First-principles data

When the reaction Rh(MeCp)(chd)* → Rh(MeCp)* + chd* on Rh(111) (chd: 1,3-cyclohexadiene) is calculated with rev-vdW-DF2 (remark: the saddle is mainly another motion than the bond's breaking), the Rh-C distance in the transition state (breaking bond) is 2.12 Å, the magnitude of the transition state's imaginary frequency (rigid slab) is 95 cm-1, the net Bader charge on the adsorbate in the transition state is 0.10 e and the zero-point correction to the forward barrier is -0.13 eV. When a C atom (in CH3; bonded to 3 H, and to 3 Mo of the surface) of reacted InMe3 (split into CH3In (on Mo) and 2 × CH3 (on Mo)) on O-covered Mo(110) (0.50 ML, threefold sites, 2×1) (0.89 nm⁻² coverage) is calculated with RPBE ΔSCF on r²SCAN+rVV10 geometries (remark: its lab check passed, but had no case like this; other products may be lower), the core-level C 1s binding energy (from the Fermi level, calibrated to one measured line) is 284.03 eV. When wurtzite-structure Al0.75Sc0.25N with 6.25% cation-site occupancy by zirconium and 2.08% charge-compensating metal-site vacancies ((0001) monodomain film, in-plane biaxial strain +3%, a single quasi-random Al32Sc12Zr3N48 configuration) is calculated with PBEsol (remark: not checked against measurements), the elastic constant C11 is 269 GPa, the elastic constant C12 is 137 GPa, the elastic constant C13 is 129 GPa, the elastic constant C33 is 123 GPa and the elastic constant C44 is 122 GPa. When the Cl-loss channel forming SiF2Cl⁻ in DEA to gaseous SiF2Cl2 is calculated with PBE0-D3(BJ)//ωB97X-D3(BJ) (remark: not checked against measurements), the thermochemical threshold energy at 0 K is 2.28 eV. When the gas-phase reaction Zr(OEt)4 → Zr(OEt)3 + OEt is calculated with PBE0-D3(BJ) (remark: not checked against measurements), the bond dissociation enthalpy at 298 K is 449.9 kJ/mol and the reaction entropy at 298 K and 1 bar is 215 J/(mol K). When a 5-atom In cluster on Ru(0001) (unreacted with the surface) is calculated with RPBE (remark: the same calculation in r2SCAN+rVV10 missed its lab check; a larger cell may hold a lower, longer shape; the heaped form may be barely stable, or a saddle), the energy of the heaped or upright form less the flat-lying form is 0.66 eV. We ran r²SCAN-D4/SMD//B3LYP-D4 with 12 explicit outer waters on the aqueous half-reaction [Co(OH)3(H2O)3] + H⁺ + e⁻ ⇌ [Co(OH)2(H2O)4] (remark: the method's mean absolute error on like measurements is 0.30 V) and found that its standard reduction potential vs SHE is 0.79 V. When the reaction Si-N + H2S → Si-SH + H-N of one molecule with one Si-N bond in hydrogenated amorphous silicon carbonitride (SiCN:H) with 39% H (modelled as Si36N22C28H54) (at one 1.79 Å bond picked for a low product, with the attacked Si bonded to 4 N, and the leaving N to 3 Si at angles of 112° and 127° to the bond) is calculated with transition-state theory on r²SCAN+rVV10 (remark: not checked against measurements; the glass is a bond-switching model; no tunnelling or back reaction), the log10 of the prefactor in s⁻¹ (including the zero-point term, 25 °C) is 11.9, the log10 of the rate constant in s⁻¹ (once the molecule is beside the bond, 400 °C) is -21.8, the log10 of the rate per bond in s⁻¹ (in equilibrium with the gas at 1 bar, 400 °C) is -25.6, the log10 of the prefactor in s⁻¹ (including the zero-point term, 400 °C) is 11.3, the log10 of the rate constant in s⁻¹ (once the molecule is beside the bond, 900 °C) is -7.9 and the log10 of the rate per bond in s⁻¹ (in equilibrium with the gas at 1 bar, 900 °C) is -12.5. We ran HSE06 on a Si dopant on a N site (Si_{N}) in alpha-GaN (charge 0, spin 1/2, about C1 symmetry, nucleus: Si with 4 Ga at 2.22 to 2.31 Å, part of the defect and with the most spin) and found that its net spin on the atom (in its Voronoi cell) is 0.405 electrons, its net s spin on the atom (in its PAW sphere) is 0.004 electrons, its net p spin on the atom (in its PAW sphere) is 0.189 electrons and its net d spin on the atom (in its PAW sphere) is 0.005 electrons. We ran RPBE on rescaled r²SCAN geometries on a free-standing 0.94 nm diameter [110] nanowire of NiAl (Pm-3m) (24 atoms per repeat, as Al12Ni12, 300 K, current along the wire) (remark: not checked against measurements) and found that its ballistic conductance is 8.57 G₀, its ballistic conductance per cross-sectional area is 0.921 ×10¹⁵ S/m², its ratio to the bulk's ballistic conductance per area is 0.924 and its ratio to the bulk's conductivity (at the same constant relaxation time) is 0.704. When the gas-phase reaction of Mo(N(CH3)2)4 with SiH4 to form Mo(N(CH3)2)3(SiH3) and HN(CH3)2 is calculated with r²SCAN-D4//ωB97X-D3(BJ) (remark: not checked against measurements), the activation enthalpy at 298 K (from separated reactants, triplet path) is 116.9 kJ/mol. We ran scalar-relativistic ωB97M-V on an isolated system of one neutral nickel atom and one neutral bromine atom (lowest state found, head-on (180° c.m. scattering), c.m. energies) (remark: not checked against measurements) and found that its distance of closest approach (at 1 eV) is 1.658 Å, its distance of closest approach (at 3 eV) is 1.589 Å, its distance of closest approach (at 10 eV) is 1.440 Å, its distance of closest approach (at 30 eV) is 1.243 Å, its distance of closest approach (at 100 eV) is 1.000 Å and its distance of closest approach (at 300 eV) is 0.795 Å. We ran HSE06+rVV10 on r²SCAN+rVV10 geometries on single Ti atom on freestanding 1H-MoS2 monolayer with an S divacancy formed by removing the top and bottom S atoms of one column (adatom at its adsorption site, supercell with 79 sheet atoms) and found that its highest filled level relative to the vacuum (on the atom's side) is -5.99 eV and its lowest empty level relative to the vacuum (on the atom's side) is -4.20 eV. We ran detailed balance with unit sticking on rev-vdW-DF2 on BH2N(C(CH3)(NCH(CH3)2))(CH(CH3)2) adsorbed on the Co(0001) surface (remark: this method missed its lab check on binding energies) and found that its log10 of the desorption rate constant in s⁻¹ (200 °C) is -3.8, its log10 of the desorption rate constant in s⁻¹ (300 °C) is 0.5 and its log10 of the desorption rate constant in s⁻¹ (400 °C) is 3.4. When K3Au5Tl (Imma) (DFT-r2SCAN optimised structure, a0 < c0 < b0) is calculated with r²SCAN+SOC + Boltzmann transport with a constant mean free path (remark: not checked against measurements), the transverse orbital magnetoresistance Δρ/ρ (averaged over three axes, with field times mean free path at 100 T nm) is 3.5 %, the transverse orbital magnetoresistance Δρ/ρ (averaged over three axes, with field times mean free path at 1000 T nm) is 83 %, the longitudinal orbital magnetoresistance Δρ/ρ (averaged over three axes, with field times mean free path at 100 T nm) is 2.0 % and the longitudinal orbital magnetoresistance Δρ/ρ (averaged over three axes, with field times mean free path at 1000 T nm) is 29 %. When the reaction Si-C + H2O → Si-OH + H-C of one molecule with one Si-C bond in carbon-bridged OSG (SiCOH) with bridging CH2:O = 1:3 (model Si32C16O48H32) (one site picked for a low-lying product, d(Si–C) = 1.87 Å, attacked Si bound to 2 O + 2 C, leaving C to 2 H + 2 Si, ∠Si–C–X = 107°, 111°, 116°) is calculated with r²SCAN on r²SCAN+rVV10 geometries (remark: barely checked against measurements; the glass is a bond-switching model; probably about 0.2 eV too low, to judge by coupled cluster on molecules), the transition-state energy (relative to the free gas and the empty glass) is 1.88 eV and the activation barrier (from the molecule's lowest state beside the bond) is 2.24 eV. When the gas-phase reaction Ru(hfac)2(CO)2 → Ru(hfac)(CO)2 + hfac (hfac: hexafluoroacetylacetonato) is calculated with a collision-limit estimate on PBE0-D3(BJ) (remark: not checked against measurements), the log10 of an upper bound on the high-pressure rate constant in s⁻¹ (200 °C) is -13.3, the log10 of an upper bound on the high-pressure rate constant in s⁻¹ (300 °C) is -7.1 and the log10 of an upper bound on the high-pressure rate constant in s⁻¹ (400 °C) is -2.7. When the complex formed by an O dopant on a N site and a Ge dopant on a Si site (O_{N}–Ge_{Si}) in beta-Si3N4 (P63/m) (charge +1, on the N site with 3 Si at 1.73 Å, atom: O with 2 Si at 1.76 to 1.77 Å and 1 Ge at 1.93 Å, part of the defect) is calculated with r2SCAN, the Bader charge of O (ground state) is -1.58 e. We ran r²SCAN+rVV10 on the reaction [C2H2N3]* + Ru(tmm)(CO)3 → [C2H2N3]Ru(tmm)(CO)2* + CO (Ru(tmm)(CO)3 = tricarbonyl(trimethylenemethane)ruthenium) at a full inhibitor layer of 1,2,4-triazole (bound by triazole + OH* → C2H2N3* + H2O; 3.4 per nm²) on a-SiO2 slab with 4.1 surface OH per nm² (surface cell area 1.45 nm²) (remark: not checked against measurements; one patch of a glass that a learned potential made; the slab has a lower form) and found that its reaction energy (from the separated reactants to the adsorbed products) is 0.42 eV and its reaction energy (from the separated reactants to the separated products) is 0.58 eV. We ran LDA on rock salt AlN with Lu on 16.7% of the cation sites (stress-free, one quasi-random Al40Lu8N48 cell) (remark: the same calculation in r2SCAN+rVV10 missed its lab check) and found that its energy relative to the wurtzite phase is 210.5 meV per formula unit. When the gas-phase ion-pair formation e⁻ + ZrCl3(NHMe) → ZrCl2(NHMe)⁺ + Cl⁻ + e⁻ is calculated with ωB97M-V//ωB97X-D3(BJ) (remark: not checked against measurements), the thermochemical threshold energy at 0 K is 8.35 eV. When the reaction Si-N + HF → Si-F + H-N of one molecule with one Si-N bond in Si4O5N2 glass (one site selected as typical, initial bond length 1.71 Å, attacked Si linked to 1 O and 3 N, leaving-group N to 3 Si at 113° and 119° to the bond being broken) is calculated with r²SCAN+rVV10 (remark: not checked against measurements; a learned potential made the glass), the energy of the molecule beside the bond before it reacts (relative to the free gas and the empty glass) is -0.53 eV. When an O atom (bonded to 2 In and 1 Ga; 2.73 Å from the defect) at an O vacancy holding one H (charge -1; as H on metal; the missing O was bonded to 4 In; nearest metals In at 2.1 Å, In at 2.3 Å, In at 2.3 Å, In at 2.6 Å and Ga at 3.1 Å) in amorphous ternary oxide containing indium and gallium in a mole ratio of 1 to 1 is calculated with r2SCAN (remark: not checked against measurements; a learned potential made the glass; it may ionize in a larger cell; metals trap two of the electrons, and in HSE06 such forms are almost never as stable as charge +1; without the cell's charged background, about 0.2 eV higher per unit of positive charge; with the core hole its sign may differ), the initial-state O 1s binding-energy shift (relative to its element's mean in the defect-free film) is -0.36 eV and the initial-state O 1s binding-energy shift (relative to the same atom without the defect) is 0.05 eV. We ran PBEsol on SrSnO3 in its perovskite form ((001)-oriented film under +2% biaxial strain, Pnma phase, pseudocubic axes with a ≤ b, single domain, constant strain, T = 0 K) (remark: not checked against measurements) and found that its lowest principal static permittivity is 17.2, its middle principal static permittivity is 17.5 and its highest principal static permittivity is 20.8. We ran PBE0-D3(BJ)//ωB97X-D3(BJ) on the gas-phase reaction e + Rh(PF3)2 → PF3⁺ + Rh(PF3) + 2e (remark: not checked against measurements) and found that its thermochemical threshold energy at 0 K is 12.76 eV. When the reaction Br* + H* → HBr(g) (recombinative desorption) at two neighbouring rebonded atoms at a step's foot (Si-Br and Si-H) on otherwise Cl-covered Si(001)-(2×1) with SB steps (rebonded) (4.73 nm² supercell) is calculated with HSE06-D3(BJ)//r²SCAN+rVV10 with a CCSD(T) cluster correction (remark: not checked against measurements), the reaction energy (to the adsorbed products, before desorption) is 2.93 eV. When the reaction H2O2 + SiF(OH)3 → HF + Si(OH)3(OOH) in aqueous solution (1 M in pure H2O, no dissociation, no explicit solvent waters) is calculated with ωB97M-V/C-PCM//B3LYP-D4 (remark: checked against only a few measurements), the Gibbs energy of reaction at 25 °C is 54.6 kJ/mol. We ran RPBE//rev-vdW-DF2 on an adlayer of CuCp on Cu(111) (supercell area of 0.9 nm²) (remark: not checked against measurements; lies above a mixture of thinner and denser layers in rev-vdW-DF2) and found that its mean formation energy per adsorbate (2.2 per nm², against Cu(s), CH4(g) and H2(g)) is 7.18 eV. We ran HSE06-D3(BJ)//r²SCAN+rVV10 with a ωB97M-V cluster correction on the reaction SiH4(g) → SiH3* + H* (dissociative adsorption; SiH3 goes to the Ge atom and H to the Sn atom) at the two atoms of one dimer (bare Ge and bare Sn) on otherwise H-covered Ge(001)-2×1 (2.56 nm² cell) (remark: not checked against measurements) and found that its adsorption energy before reaction (negative if bound) is -0.36 eV and its reaction energy (from the separated reactants to the product) is -1.45 eV. When GaN with 41.7% cation-site In doping in the layered-hexagonal (h-BN-type) phase, layers held planar (σ = 0, single SQS configuration, Ga28In20N48) is calculated with r²SCAN+rVV10 (remark: not checked against measurements), the energy relative to the wurtzite phase is 397.8 meV per formula unit. When an O atom (bonded to 3 Ga; 3.73 Å from the defect) at interstitial H (charge -1; as H on metal; nearest metals Ga at 1.6 Å, Ga at 1.9 Å, Ga at 2.8 Å, Ga at 2.9 Å and Ga at 2.9 Å) in Ga2O3 in the amorphous phase is calculated with LAK on r²SCAN geometries (remark: such values missed their lab check; a learned potential made the glass; usually not the lowest form at this charge), the quadrupole coupling C_Q of ¹⁷O is 5.02 MHz. We ran rev-vdW-DF2 on F loss from SiH2F* to give SiH2* and F* on Si-terminated C49-TiSi2(021) (a axis shortest, b axis longest) (remark: not checked against measurements) and found that its reaction energy (each species adsorbed separately) is 0.08 eV.